## Li3AsF6 (C2/m)
DFT-r2SCAN results
net magnetic moment μ: 0.00 μB/atom

## C₂CaMnO₆ (R3̄), start: r²SCAN
DFT (r²SCAN) results
energy gap E_g of the r²SCAN calculation used as input to G₀W₀: 3.63 eV

## TaVRu2 (P4/mmm)
DFT-PBE results
volume: 14.8 Å^3/atom

## EuPd2Sn2 (P4/nmm)
DFT-r2SCAN results
volumetric mass density: 8.82 g/cm³
decomposition energy (negative if stable): -46 meV atom⁻¹
E_coh: 4.14 eV per atom
electronic density of states at the Fermi level N(E_F): 0.63 per eV per atom